1. β-Si3N4(0001) with 6.0 NH2 and 6.0 NH per nm², W atom (in F5W; bonded to 5 F, and to N of the surface) of the adsorbed product of the step N-H* + WF6 → N-WF5* + HF, coverage 0.67 per nm²: HSE06 ΔSCF on r²SCAN+rVV10 geometries (remark: its lab check passed, but had no case like this; its calibration, in a metal, may not carry over; the product may have lower forms; less sure, as electrons probably drifted into a level that the hole pulls down; functionals disagree widely; less sure for a transition metal in a compound) W 4f7/2 BE (vs. E_vac of the adsorbate-free surface, one-point calibration to experiment) 39.95 eV